Simulation summary

With r2SCAN, we obtain for Mg2C (space group Fm-3m) (+0.75% biaxial strain in the (110) plane) an elastic strain energy of 1.073 meV/atom and an average in-plane normal stress (+ tensile, − compressive) of 1.699 GPa.
Calculations on wurtzite magnesium selenide (space group #186) (biaxial ε∥ = +1.2%, (10-10) plane) with WC yield an elastic strain energy of 1.431 meV/atom and an average in-plane normal stress (+ tensile, − compressive) of 0.738 GPa.
Calculations on ordered Sn0.25Si0.75 (space group #59) (biaxial ε∥ = -1.5%, (010) plane) with r2SCAN yield an elastic strain energy of 5.779 meV/atom and an average in-plane normal stress (+ tensile, − compressive) of -2.671 GPa.
Calculations on Pb5SnS4Se2 (space group P-3m1) (+1.2% biaxial strain in the (11-20) plane) with PBEsol yield an elastic strain energy of 1.877 meV/atom and an average in-plane normal stress (+ tensile, − compressive) of 1.024 GPa.
With PBEsol, we obtain for InGa6P7 (space group #160) (biaxial ε∥ = -1%, (0001) plane) an elastic strain energy of 2.421 meV/atom and an average in-plane normal stress (+ tensile, − compressive) of -1.891 GPa.
With PET-OMat-S (machine-learned potential), we obtain for MgCdSn2P2As2 (space group #1) (+3% axial strain in the [100] direction) an elastic strain energy of 3.567 meV/atom and an axial stress under uniaxial loading (tensile positive) of 1.419 GPa.
Calculations on ordered Mg0.5Zn0.5O (space group #115) (biaxial ε∥ = -1%, (001) plane) with r2SCAN yield an elastic strain energy of 0.856 meV/atom and an average in-plane normal stress (+ tensile, − compressive) of -1.151 GPa.
Calculations on WMo2S5Te (space group #156) (biaxial ε∥ = +0.5%, (0001) plane) with HSE06+D3(BJ) yield an elastic strain energy of 0.744 meV/atom and an average in-plane normal stress (+ tensile, − compressive) of 1.514 GPa.
Calculations on 27R-SiC (space group R3m) (-0.8% biaxial strain in the (0001) plane) with MACE-MPA-0+D3(BJ) (machine-learned potential) yield an elastic strain energy of 2.420 meV/atom and an average in-plane normal stress (+ tensile, − compressive) of -4.747 GPa.
With rev-vdW-DF2, we obtain for Sn2PtS4Se2 (space group C2/m) (+1% biaxial strain in the (100) plane, other dimensions held) an elastic strain energy of 1.684 meV/atom and an average in-plane normal stress (+ tensile, − compressive) of 1.151 GPa.
With LDA, we obtain for B1 zinc oxide (uniaxial strain ∥ [001]: +1.5%, transverse dimensions constant) an elastic strain energy of 1.605 meV/atom and an axial stress under uniaxial loading (tensile positive) of 3.905 GPa.
With EAM (force field), we obtain for γ-titanium aluminide (space group #123) (sheared by +2.4% between the [001] and [110] axes) an elastic strain energy of 2.775 meV/atom and a shearing stress of 2.215 GPa.
Calculations on Ge5Si (space group #156) (-0.8% axial strain in the [0001] direction) with Tersoff (force field) yield an elastic strain energy of 0.708 meV/atom and an axial stress under uniaxial loading (tensile positive) of -1.279 GPa.
Calculations on SrPd2In (space group #194) (-0.5% axial strain in the [11-20] direction) with PET-OMat-S (machine-learned potential) yield an elastic strain energy of 0.131 meV/atom and an axial stress under uniaxial loading (tensile positive) of -0.357 GPa.
Calculations on Y2ScInN4 (space group #123) (biaxial ε∥ = -1.5%, (001) plane) with LDA yield an elastic strain energy of 8.063 meV/atom and an average in-plane normal stress (+ tensile, − compressive) of -6.598 GPa.
With r2SCAN, we obtain for Zr2N2Se (space group P63/mmc) (+1% biaxial strain in the (0001) plane, other dimensions held) an elastic strain energy of 3.738 meV/atom and an average in-plane normal stress (+ tensile, − compressive) of 3.788 GPa.
Calculations on Zn5S2Se2Te (space group #160) (biaxial ε∥ = +3%, (10-10) plane) with LDA yield an elastic strain energy of 14.65 meV/atom and an average in-plane normal stress (+ tensile, − compressive) of 3.537 GPa.
With PBEsol, we obtain for Li2GeMoN4 (space group #82) ((001) in-plane biaxial strain of +2%, no out-of-plane cell relaxation) an elastic strain energy of 4.830 meV/atom and an average in-plane normal stress (+ tensile, − compressive) of 3.139 GPa.
Calculations on KNaTl2I4 (space group #10) (-1.5% axial strain in the [100] direction) with SevenNet-l3i5 (machine-learned potential) yield an elastic strain energy of 0.240 meV/atom and an axial stress under uniaxial loading (tensile positive) of -0.118 GPa.
With BKS (force field), we obtain for beta-cristobalite silica (space group #122) (biaxial ε∥ = +0.8%, (001) plane) (remark: doubtful) an elastic strain energy of 0.913 meV/atom and an average in-plane normal stress (+ tensile, − compressive) of 1.098 GPa.
With WC, we obtain for Pb4Cd2Se5Te (space group #164) (biaxial ε∥ = +1.5%, (0001) plane) an elastic strain energy of 2.940 meV/atom and an average in-plane normal stress (+ tensile, − compressive) of 1.156 GPa.
With PET-OMAD-S (machine-learned potential), we obtain for PbSi5 (space group #12) (biaxial ε∥ = -1.2%, (001) plane) an elastic strain energy of 2.847 meV/atom and an average in-plane normal stress (+ tensile, − compressive) of -1.702 GPa.
With r2SCAN, we obtain for ScAl2N3 (space group #119) (+2% axial strain in the [001] direction) an elastic strain energy of 2.174 meV/atom and an axial stress under uniaxial loading (tensile positive) of 3.177 GPa.
Calculations on Na3HF2 (space group #71) (uniaxial strain ∥ [001]: +1.6%, transverse dimensions constant) with PBEsol yield an elastic strain energy of 0.720 meV/atom and an axial stress under uniaxial loading (tensile positive) of 1.110 GPa.